ordered Mg0.6Zn0.4O in Immm by r2SCAN meta-GGA -> calculated direct band gap 3.774 eV
zinc-blende CdTe in F-43m, (110) surface, 9.4 Å film by RPBE+D3 (remark: doubtful: it includes the strain energy of another functional's geometry) -> surface energy σ 0.3 J m⁻²
WP in P-6m2, (11-20) surface, 9.6 Å film by DFT (PBEsol) -> surface energy σ 2.6 J m⁻²
Ge2Si in P3m1 by DFT (PBE) -> unit cell dimension a 4.006 Å, unit cell dimension c 19.57 Å
SrSi in Cmcm, (100) surface, 7.1 Å film by DFT-LDA -> workfunction 3.5 eV
rock-salt ScN, neutral hydrogen at an interstitial site, 32-atom host supercell by DFT (PBEsol) -> density of states within about 0.4 eV of the Fermi energy 0.068 states/eV per atom
Ta2NbSi6 in C222, (001) surface, 6.6 Å film by DFT (PBEsol) -> mean NN distance 2.592 Å, film thickness (nucleus to nucleus) 4.510 Å, shortest interatomic contact 2.544 Å
Hf3CN2 in P-3m1, substitutional phosphorus on the carbon site, substituted fraction x = 1/4 by PET-MAD-S 1.6 (machine-learned potential) -> substitution energy E_sub 1.6 eV
NiVF in R3m, (11-20) face, 3.9 Å thick layer by PET-OMAD-S (machine-learned potential) -> surface energy σ 1.5 J m⁻²
MoNbS4 in Cm, substitutional tellurium on the sulfur site (site 3 of 4), substituted fraction x = 1/24 by r2SCAN+D3(BJ) -> density of states within about 0.4 eV of the Fermi energy 0.476 states/eV per atom
MoSSe in P63mc, isolated sheet, layer count 1 by PBE+D3(BJ) -> cleaving energy 0.6 J m⁻²
Al3BN4 in P-43m by PBE+D3(BJ) -> ΔH_mix relative to BN (F-43m) and AlN (F-43m) 213.2 meV atom⁻¹